orthorhombic MoNbO₈V₂ (#47) by DFT (PBE) → volume per atom 11.0 Å³ per atom